First-principles data

Crystal; Space group; Functional; Energy of formation [eV per atom]; lab value
orthorhombic MnSe2; Cmce; r2SCAN+rVV10; -0.68; MnSe2 (Pa-3): formation enthalpy = -180.5 kJ/mol (298 K)